Formula, Space group, System, Functional, Result
MnPS3, C2/m, -, r2SCAN0, magnetic moment per atom 0.0 μB per atom
PdNi₇Ge₇Si, Pm, -, DFT-PBE, d_min(Ni–first shell) 2.290 angstrom; longest Ni–neighbour distance in the first coordination sphere 2.922 angstrom
Fe₃RhN, Pm3̄m, -, MACE-MPA-0 (machine-learned potential), vL (polycrystal) 5.505 km/s; S-wave velocity of the polycrystalline material 3.019 km/s; Debye temperature from elastic constants 444.4 K
Al₆As₅Sb, P1, on the lattice of Ga6As5Sb, DFT-PBEsol, calculated smallest direct gap 1.032 eV